Compound	System	Method	Remark	Increase in s-electron count within the atomic sphere relative to the same atom without the defect
low-density amorphous InGaZnO4 (4.75 g/cm³)	In atom (with a share of the trapped electrons; neighbours O at 2.17 and 2.26 Å; nearest metal Zn at 3.33 Å; 3.12 Å from the defect) at interstitial H (charge -1; as a hydroxyl; nearest metals Ga at 2.5 Å, Zn at 2.7 Å, In at 2.8 Å, In at 3.1 Å and In at 3.1 Å)	r2SCAN	a learned potential made the glass; metals trap two of the electrons, and in HSE06 such forms are almost never as stable as charge +1; includes a lasting rearrangement of the glass	0.37
amorphous Ga-Zn oxide (Ga:Zn = 5:1)	Ga atom (with a share of the trapped electrons; neighbours O at 1.83, 1.93 and 1.94 Å; nearest metal Ga at 2.58 Å; 1.51 Å from the defect) at an O vacancy (charge 0; the missing O was bonded to 3 Ga; nearest metals Ga at 1.4 Å, Ga at 1.5 Å, Ga at 2.1 Å, Ga at 3.2 Å and Ga at 3.3 Å)	r2SCAN	a learned potential made the glass	0.08
amorphous In-Ga-O with In:Ga = 1:1	Ga atom (with a share of the trapped electrons; neighbours O at 1.86, 1.88 and 2.01 Å; nearest metal In at 2.70 Å; 1.6 Å from the defect) at an O vacancy (charge 0; the missing O was bonded to 1 In and 2 Ga; nearest metals Ga at 1.6 Å, In at 1.6 Å, Ga at 2.7 Å, Ga at 3.0 Å and In at 3.2 Å)	r2SCAN	a learned potential made the glass	0.09
amorphous phase of In-Ga-Zn-O with 4:2:3 cation stoichiometry	Zn atom (with a share of the trapped electrons; neighbours O at 1.93, 1.95 and 2.08 Å; nearest metal Ga at 2.53 Å; 1.68 Å from the defect) at an O vacancy (charge 0; the missing O was bonded to 1 In, 1 Ga and 1 Zn; nearest metals Ga at 1.6 Å, Zn at 1.7 Å, In at 2.3 Å, In at 3.0 Å and Zn at 3.1 Å)	r2SCAN	a learned potential made the glass	0.05